Relaxed structures from a DFT study of the aqueous cleavage of the Al-O bond of AlCl2(H2O)-OAl(OH)2(H2O) (a cluster model of Al2O3) by H3PO4; 3 further explicit waters

They can include metastable forms and fragments. Learned potentials proposed many of the starting structures.

The reactants' complex (2 Al, 2 Cl, 15 H, 12 O and 1 P atoms, singlet), relaxed in B3LYP-D4 in a continuum of water:
32
pbc="F F F"
O 2.946 -1.825 -0.323
Al 1.717 -1.01 -1.217
O 1.277 -1.503 -2.831
O 2.242 0.738 -1.183
O 0.095 -0.994 -0.399
Al -1.636 -0.947 -1.02
O -1.124 -2.279 -2.359
Cl -2.14 0.455 -2.658
Cl -3.134 -2.333 -0.211
O 0.66 2.529 3.106
P 0.776 1.718 1.732
O 0.469 0.185 2.107
O -0.325 2.248 0.848
O 2.179 1.74 1.201
O -2.104 0.375 0.289
O -2.043 -0.326 2.903
O 0.367 2.408 -1.816
H 2.872 -2.778 -0.177
H 1.922 -1.877 -3.446
H 1.558 1.382 -1.581
H 2.355 1.109 -0.239
H -1.133 -3.2 -2.05
H -0.19 -2.105 -2.719
H 1.357 2.324 3.753
H -0.426 0.018 2.514
H -0.358 1.919 -2.247
H -2.262 0.048 1.211
H -1.467 1.145 0.414
H -2.238 -1.23 3.2
H -2.476 0.261 3.543
H 0.082 2.466 -0.87
H 0.182 -0.658 0.525

The products' complex (2 Al, 2 Cl, 15 H, 12 O and 1 P atoms, singlet), relaxed in B3LYP-D4 in a continuum of water:
32
pbc="F F F"
O 1.659 -1.378 -0.802
Al 1.14 -0.432 -2.25
O 2.427 -0.248 -3.382
O -0.247 -1.409 -2.907
O 0.391 1.088 -1.821
Al 1.551 0.899 2.036
O 2.688 -0.038 1.098
Cl 1.555 3.005 1.476
Cl 1.894 0.744 4.166
O -1.432 1.32 -0.079
P -1.433 0.3 1.11
O -0.005 0.19 1.669
O -2.361 0.952 2.196
O -1.984 -1.045 0.737
O -0.093 -2.94 0.267
O -2.508 -1.465 -1.851
O -1.429 3.249 3.043
H 2.133 -0.865 -0.048
H 3.059 -0.967 -3.51
H -0.086 -2.277 -3.312
H -1.207 -1.417 -2.467
H 3.64 0.128 1.126
H 0.994 -2.022 -0.37
H -0.687 1.206 -0.787
H 0.948 1.877 -1.77
H -2.038 1.851 2.534
H 0.212 -3.325 1.103
H -0.812 -2.306 0.514
H -3.071 -0.748 -2.181
H -2.381 -1.285 -0.879
H -1.956 4.001 2.725
H -0.559 3.356 2.614

An intermediate (2 Al, 2 Cl, 15 H, 12 O and 1 P atoms, singlet), relaxed in B3LYP-D4 in a continuum of water:
32
pbc="F F F"
O 0.829 3.599 0.345
Al 0.377 1.941 0.123
O -0.668 1.63 -1.28
O 1.967 1.083 -0.117
O -0.451 1.266 1.563
Al -1.452 -0.357 1.528
O -2.478 -2.021 1.197
Cl -0.089 -1.449 3.079
Cl -2.951 0.348 3.088
O 1.184 -2.402 -1.036
P -0.231 -1.691 -1.079
O -0.325 -0.794 0.148
O -1.325 -2.7 -1.204
O -0.168 -0.713 -2.332
O -2.638 0.423 0.107
O 2.374 -1.226 1.081
O 2.515 0.335 -2.535
H 0.136 4.263 0.452
H -0.837 2.366 -1.885
H 2.221 0.862 -1.078
H 2.155 0.246 0.408
H -2.199 -2.458 0.348
H -2.439 -2.702 1.889
H 1.767 -2.034 -0.315
H 1.684 -1.344 1.775
H 2.595 1.048 -3.188
H -3.359 0.988 0.428
H -2.105 0.963 -0.538
H -0.397 0.236 -2.049
H 3.224 -1.446 1.494
H 1.668 -0.111 -2.739
H -0.584 1.852 2.323

The products' complex (2 Al, 2 Cl, 15 H, 12 O and 1 P atoms, singlet), relaxed in B3LYP-D4 in a continuum of water:
32
pbc="F F F"
O 0.399 -1.152 0.242
Al 0.886 -0.446 -1.49
O 1.482 -0.056 -3.13
O -0.776 -1.149 -2.13
O 0.068 1.268 -1.144
Al 0.925 1.629 2.545
O 1.882 0.27 1.952
Cl 1.322 3.338 1.251
Cl 1.461 2.113 4.584
O -2.023 1.565 0.316
P -1.968 0.787 1.609
O -0.784 1.272 2.5
O -3.285 1.078 2.482
O -1.926 -0.719 1.449
O 1.803 -2.195 -1.7
O 2.495 0.269 -0.612
O -2.894 -1.799 -0.785
H -0.535 -1.077 0.597
H 1.362 0.861 -3.405
H -1.614 -1.386 -1.608
H -1.041 -0.871 -3.02
H 2.482 -0.187 2.56
H 0.955 -0.788 0.982
H -0.794 1.352 -0.601
H 0.66 1.952 -0.786
H -3.453 2.022 2.643
H 1.469 -2.955 -1.196
H 1.962 -2.502 -2.607
H 2.476 0.322 0.386
H 3.35 -0.104 -0.878
H -3.677 -1.324 -1.102
H -2.67 -1.388 0.094

The reactants' complex (2 Al, 2 Cl, 15 H, 12 O and 1 P atoms, singlet), relaxed in B3LYP-D4 in a continuum of water:
32
pbc="F F F"
O -1.884 1.449 -1.05
Al -0.953 -0.204 -1.057
O -1.868 -0.736 0.532
O 2.182 1.378 1.609
O 0.46 0.47 -0.095
Al 1.232 2.151 0.3
O -0.017 0.254 -2.715
Cl 2.19 2.252 -1.762
Cl 2.148 4.274 0.918
O 1.478 -1.98 0.823
P 1.004 -1.871 2.261
O -0.497 -1.775 2.411
O 1.759 -0.699 2.987
O 1.548 -3.103 3.135
O -0.424 2.84 0.387
O -0.157 -1.964 -1.149
O -2.375 -0.903 -2.183
H -1.36 2.145 -0.455
H -1.319 -1.156 1.295
H 1.927 0.154 2.411
H 2.765 1.985 2.085
H 1.069 -3.933 2.973
H -0.52 0.553 -3.49
H 0.718 0.9 -2.572
H -2.676 -1.263 0.434
H -2.516 -1.863 -2.242
H -0.49 3.801 0.457
H -2.048 1.871 -1.908
H 0.489 -2.12 -0.375
H 0.33 -2.169 -1.964
H -3.252 -0.483 -2.178
H 1.055 -0.257 0.178
